revPBE gives MgZnO2 (space group Cmmm) (started as Cmmm (form 1)) (remark: doubtful: it includes the strain energy of another functional's geometry) an E_form of -1.89 eV atom⁻¹. DFT-LDA predicts that the zinc titanium iodide ZnTiI6 (space group R-3) has a CBM effective mass of 1.05 m₀. r2SCAN+D4 gives AlB7As8 (space group Pmm2) a calculated minimum direct energy gap of 0.735 eV. MACE-MPA-0 (machine-learned potential) gives Cd3SeTe2 (space group I-4m2) an elastic tensor component C44 of 17.86 GPa, a Poisson's ratio (Hill) of 0.344, a longitudinal wave speed c_L in a polycrystal of 3.077 km/s, an aggregate shear-wave velocity V_S of 1.502 km/s and a Debye temperature (elastic) of 154.3 K. DFT-LDA gives AsGa2AlN4 (space group P-4m2) (remark: without LO-TO splitting) a highest optical phonon frequency at Γ of 688 cm⁻¹. GGA-PBEsol gives wurtzite zinc sulfide (starting from the wurtzite structure) a relative total energy (P63mc phase taken as zero) of 2.00 meV atom⁻¹. r2SCAN meta-GGA predicts that BaTiSi3O9 (space group P-6c2) ((10-10) biaxial strain, ε_∥ = +1%, ε_⊥ = 0) has an E_strain of 2.101 meV atom⁻¹ and a ⟨σ_∥⟩ (tension positive) of 2.850 GPa. GGA-PBEsol predicts that NaCrO2 (space group C2/m) (+3% uniaxial strain along [001], other dimensions held) (remark: doubtful) has a CBM effective mass of 1.54 m₀.